Li₃Tl (Fm3̄m), +1% biaxial strain in the (111) plane, other dimensions held | HSE06 (remark: without LO-TO splitting) | highest Γ-point phonon frequency: 342 cm⁻¹
GeO2 (I41/amd) | HSE06 (remark: without LO-TO splitting) | highest Γ-point phonon frequency: 837 cm⁻¹ [experiment: GeO2 (rutile, P42/mnm): highest zone-centre phonon = 870 cm⁻¹ (single crystal, B2g, Raman)]
Hf₂RuAl₃ (R3̄m) | HSE06 (remark: without LO-TO splitting) | highest Γ-point phonon frequency: 476 cm⁻¹
Lu₂BiSbO₆ (R3), -0.5% biaxial strain in the (0001) plane | PBEsol (remark: without LO-TO splitting) | highest Γ-point phonon frequency: 642 cm⁻¹
Cd₄Zn₃S₆Se (R3m), at 3 GPa | PBEsol (remark: without LO-TO splitting) | highest Γ-point phonon frequency: 350 cm⁻¹
PbTe₂ (I4/mcm) | r2SCAN (remark: without LO-TO splitting) | highest Γ-point phonon frequency: 180 cm⁻¹
LaYO₂Te (I4mm) | PBEsol (remark: without LO-TO splitting) | highest Γ-point phonon frequency: 466 cm⁻¹
RbCrF₆ (R3̄), -2.4% biaxial strain in the (0001) plane | r2SCAN (remark: without LO-TO splitting) | highest Γ-point phonon frequency: 665 cm⁻¹